First-principles data

* Sc2RuCo in Fm-3m, #225: DFT (PBEsol) electron-phonon resistivity at 300 K 4.8 μΩ·cm
* HfNi2Si2 in I4/mmm, -2% uniaxial strain along [001]: DFT (PBEsol) electron-phonon resistivity at 300 K 12.2 μΩ·cm